crystal & symmetry & system & theory & remark & result \\
\hline
tetragonal Ag6 Ge1 O8 Se1 & I4$_{1}$/amd & 300 K & r²SCAN & - & upper cut-off frequency enclosing 50% of the integrated spectral thermal conductivity κ(ω) 37 cm-1; upper cut-off frequency enclosing 90% of the integrated spectral thermal conductivity κ(ω) 191 cm-1 \\
hexagonal Ir1 Ni5 & P$\bar{6}$2m & - & r²SCAN & - & per cent change in a-axis length for a unit-cell volume change of 1 per cent 0.33; percent change in lattice parameter c per 1% change in volume 0.34 \\
orthorhombic Li2 O6 Sn1 Te1 & Pnn2 & holes & r2SCAN + spin-orbit coupling & - & Seebeck coefficient (1e+18 cm⁻³ doping, 600 K) 745 μV K⁻¹; Seebeck coefficient (1e+19 cm⁻³ doping, 600 K) 546 μV K⁻¹; Seebeck coefficient (1e+20 cm⁻³ doping, 600 K) 349 μV K⁻¹; Seebeck coefficient (1e+21 cm⁻³ doping, 600 K) 161 μV K⁻¹ \\
BaAl$_{2}$Ge$_{2}$O$_{8}$ feldspar & - & - & r²SCAN & - & static k value 8 \\
rhombohedral Bi1 Na1 O6 Sr3 & R$\bar{3}$c & 600 K & r²SCAN & - & upper cut-off frequency enclosing 50% of the integrated spectral thermal conductivity κ(ω) 51 cm-1; upper cut-off frequency enclosing 90% of the integrated spectral thermal conductivity κ(ω) 140 cm-1 \\
GeTe & Pnma & - & r2SCAN and r2SCAN+rVV10 & - & static k value 24 \\
tetragonal Ca1 P4 Si2 Sr1 & I$\bar{4}$ & - & r²SCAN & signs depend on the cell's orientation & second-harmonic generation coefficient d14 23.9 pm/V; second-harmonic generation coefficient d31 -5.45 pm/V \\
Bi2PdO4 & P4/ncc & - & r²SCAN & - & high-frequency dielectric constant ε$_{∞}$ 6.57; vibrational part of the static dielectric constant 12.0; index of refraction 2.56; refractive index anisotropy (Δn) 0.037; normal-incidence reflectance below the band gap 0.192; electronic polarisability 17.3 Å³ per formula unit \\
chalcopyrite BeSiAs$_{2}$ & - & - & r²SCAN & - & strongest IR peak position 518 cm-1; intensity of the strongest IR band 330 km/mol; total integrated IR intensity 878 km/mol; highest polar longitudinal optical phonon frequency 543 cm-1 \\
rhombohedral Ca4 O6 Rh1 & R$\bar{3}$c & - & HSE & - & high-frequency dielectric constant ε$_{∞}$ 4.54; index of refraction 2.13; refractive index anisotropy (Δn) 0.007; normal-incidence reflectance below the band gap 0.130; electronic polarisability 17.9 Å³ per formula unit \\
cubic Ca$_{3}$PCl$_{3}$ & - & - & r2SCAN+rVV10 & - & Ca root mean square displacement (1D RMSD) at 0 K 0.052 Å; P root mean square displacement (1D RMSD) at 0 K 0.050 Å; Cl root mean square displacement (1D RMSD) at 0 K 0.066 Å \\
orthorhombic Mo1 O6 Te1 Zn1 & P2$_{1}$2$_{1}$2 & - & r2SCAN+rVV10 and r2SCAN & - & highest thickness-shear piezoelectric coupling K² 0.2 %; highest e$_{31}$,f under substrate clamping 0.14 C/m2; largest piezoelectric energy harvesting (PEH) figure of merit 0.1 GPa \\
monoclinic Hf1 O4 Zr1 & P2$_{1}$ & - & r²SCAN & signs depend on the cell's orientation & piezoelectric modulus e$_{14}$ 0.01 C/m2; piezoelectric modulus e$_{16}$ 0.69 C/m2; piezoelectric modulus e$_{21}$ -1.67 C/m2; piezoelectric modulus e$_{22}$ -1.39 C/m2; piezoelectric modulus e$_{23}$ -1.87 C/m2; piezoelectric modulus e$_{25}$ 0.07 C/m2 \\
cubic Cd1 Te4 Zn3 & P$\bar{4}$3m & holes & r2SCAN + spin-orbit coupling & - & Seebeck coefficient (1e+18 cm⁻³ doping, 600 K) 560 μV K⁻¹; Seebeck coefficient (1e+19 cm⁻³ doping, 600 K) 363 μV K⁻¹; Seebeck coefficient (1e+20 cm⁻³ doping, 600 K) 178 μV K⁻¹; Seebeck coefficient (1e+21 cm⁻³ doping, 600 K) 61 μV K⁻¹ \\
monoclinic Bi2 Cl1 In1 S4 & C2/m & - & r2SCAN+rVV10 & - & mean Bi on-site force constant 98 N/m; mean In on-site force constant 116 N/m; mean S on-site force constant 109 N/m; mean Cl on-site force constant 36 N/m \\
monoclinic K1 O12 P4 Sm1 & C2/c & 300 K & r²SCAN & - & upper cut-off frequency enclosing 50% of the integrated spectral thermal conductivity κ(ω) 59 cm-1; upper cut-off frequency enclosing 90% of the integrated spectral thermal conductivity κ(ω) 463 cm-1 \\